Simulation summary

With r2SCAN ΔSCF on r2SCAN+rVV10 geometries, we obtain for an O atom (bonded to C and Si; O-C 1.42 Å, O-Si 1.64 Å) of intact adsorbed Si(OEt)4 on amorphous HfO2 with 6.7 OH per nm² (coverage 0.84 per nm²) (remark: its lab check passed, but had no case like this; one small patch, and a learned potential made the glass; a bond of the surface opens) a core-level O 1s binding energy (from the vacuum level of the adsorbate-free surface, calibrated to one measured line) of 536.80 eV, a core-level O 1s binding-energy shift (relative to the substrate's own line) of 2.46 eV, an initial-state part of the O 1s shift (relative to the substrate's own line) of 1.07 eV and a final-state (screening) part of the O 1s shift (relative to the substrate's own line) of 1.39 eV.
Calculations on an O atom (in C5H10O2; bonded to H and C; accepting an H bond from O) of reacted tBuCOOH (turned into C6H13O2 (with CH3 from the slab, on Si)) on α-cristobalite SiO2(101) with 2.4 OSiMe3 and 2.4 OH per nm² (coverage 0.61 per nm²) with HSE06 ΔSCF on r2SCAN+rVV10 geometries (remark: its lab check passed, but had no case like this; one of several forms of this termination; other products may be lower) yield a core-level O 1s binding energy (from the vacuum level of the adsorbate-free surface, calibrated to one measured line) of 537.94 eV and a core-level O 1s binding-energy shift (relative to the substrate's own line) of 0.71 eV.
Calculations on an O atom (in AlClHO; bonded to H and Al; accepting an H bond from O) of the adsorbed product of the step O-AlCl2* + H2O → O-AlCl(OH)* + HCl (earlier: AlCl3 monomer binds at O-H and loses Cl as HCl) on hydroxylated α-Al2O3(0001), with 15.3 bridging OH per nm² (coverage 0.73 per nm²) with r2SCAN ΔSCF on r2SCAN+rVV10 geometries (remark: its lab check passed, but had no case like this; the product may have lower forms) yield a core-level O 1s binding energy (from the vacuum level of the adsorbate-free surface, calibrated to one measured line) of 535.25 eV, a core-level O 1s binding-energy shift (relative to the substrate's own line) of 1.01 eV, an initial-state part of the O 1s shift (relative to the substrate's own line) of 0.08 eV and a final-state (screening) part of the O 1s shift (relative to the substrate's own line) of 0.93 eV.
Calculations on a surface O atom (bonded to Ir, and to C and Al of the adsorbate; 0.9 Å above the adsorbate-free surface's top heavy atom) beside reacted AlEt3 (split into C4H10Al (on Ir and O) and C2H5 (on O)) on Ir(111) slab with a p(2×2) array of O adatoms in threefold fcc positions (¼ monolayer) (coverage 0.98 per nm²) with r2SCAN ΔSCF on r2SCAN+rVV10 geometries (remark: its lab check passed, but had no case like this; other products may be lower) yield a core-level O 1s binding energy (from the Fermi level, calibrated to one measured line) of 531.05 eV.
Calculations on a surface O atom (bonded to 3 Zr; 0.4 Å below the surface's top heavy atom; one of 6 alike) of pristine (1̄11) facet of m-ZrO₂ with PBEsol ΔSCF on r2SCAN+rVV10 geometries (remark: its lab check passed, but had no case like this) yield a core-level O 1s binding energy (from the vacuum level, calibrated to one measured line) of 535.07 eV and a core-level O 1s binding-energy shift (relative to the substrate's own line) of -0.27 eV.